As measured, Al2Se3 (phase not stated) has a cohesive energy of 3.93 eV per atom (heats of formation). According to diffusion Monte Carlo on cohesion (with LDA's fixed nodes), Al<sub>2</sub>Se<sub>3</sub> in Cc has a cohesive energy by diffusion Monte Carlo of 4.01 eV per atom.